DFT results

Calculations on ZrSc2Ir6Co3 (C2/m) with PET-OMat-S (machine-learned potential) yield a VRH shear modulus G of 101.7 GPa, a Young's modulus (Voigt–Reuss–Hill average) of 264.7 GPa, a maximum zone-centre vibrational frequency of the computational cell of 285.6 cm⁻¹, a mixing energy relative to ZrIr₂Co and ScIr₂Co in the P4/mmm structure of 1.827 meV atom⁻¹, a Poisson's ratio νH in the Hill approximation of 0.301 and a longitudinal acoustic velocity (polycrystalline average) of 4.996 km s⁻¹. Calculations on Nb₆WRh (I4/mmm) with DFT-PBEsol yield a minimum optical phonon frequency ω_min at the Γ point (imaginary modes negative) of 125.3 cm⁻¹. With r²SCAN+D4, we obtain for InAlBP3 (P3m1) a harmonic average of the effective mass of holes over crystal directions of 0.276 m_0. With DFT-PBEsol, we obtain for tetragonal perovskite CsSrCl₃ a computed bandgap energy of 5.20 eV. With r²SCAN+rVV10, we obtain for a Ga_Ge center in Zr₂TiGeO₈ (I-4) (on 1 of 4 sublattice sites) a net magnetic moment of the simulation cell (spin only) of 1 μ_B and a largest local spin magnetic moment μ_spin of 0.093 μ_B. With DFT-PBEsol, we obtain for Y₅SnS₄ (I4/m) a minimum optical phonon frequency ω_min at the Γ point (imaginary modes negative) of 77.24 cm⁻¹. With DFT (LDA), we obtain for MgZrIrIn (F-43m) an electron band mass of 1.00 m_0. Calculations on Sc3CuAl2 (P4/mmm) with vdW-DF3-opt2 (remark: doubtful: it includes the strain energy of another functional's geometry) yield a formation enthalpy of -0.42 eV/atom. Calculations on a Sr_Ca center in CaAu₂Al (R-3m) (on 1 of 8 sublattice sites) with DFT-HSE06 yield an electronic density of states near the Fermi level (within about 0.4 eV) of 0.373 states/eV per atom. With DFT-HSE06, we obtain for Sn substituting for Ge in Ni2Ge (P63/mmc) (1 in 12) an electronic density of states near the Fermi level (within about 0.4 eV) of 0.395 states/eV per atom. With PBEsol+DMFT, we obtain for a neutral V_Al center in Ti₅AlSb₂ (C2/c) (32 atoms per supercell) a largest local d moment surviving at long times in the paramagnet of 0.274 μ_B and a largest instantaneous d-shell magnetic moment of 1.704 μ_B. With GW (G0W0 from r²SCAN), we obtain for a Ti_Hf center in tetragonal SrHfO₃ (I4/mcm) (on 1 of 6 sublattice sites) a computed largest energy gap near the Fermi level of 4.824 eV and a computed electronic gap between occupied and empty levels of 4.824 eV. Experiment gives undoped SrHfO3 (cubic perovskite, Pm-3m) a band gap of 6.1 eV. Calculations on the (1 1 0) facet of Li₂O (P4₂/mnm) (9.1 Å thick film) with SevenNet-0 (machine-learned potential) yield a surface energy per unit area of 0.49 J/m^2. Calculations on a (11-20) thin film of SrRh₂Zn (with a thickness of about 11 Å, orientation given in the ordered crystal's own axes) with DFT-PBEsol yield an electronic density of states near the Fermi level (within about 0.2 eV) of 0.933 states/eV per atom. Calculations on a neutral V_Rh center (14-fold site) in Ru₂Rh₃CoAl₆ (I4/mmm) (24 atoms per supercell) with DFT-r2SCAN yield a mean outward displacement of first-shell atoms from the defect site of -0.012 Å and a displacement d_max of the most displaced host atom of 0.037 Å. Calculations on m-HfO₂ with DFT-HSE06 yield a shortest nearest-neighbor distance of 2.042 Å.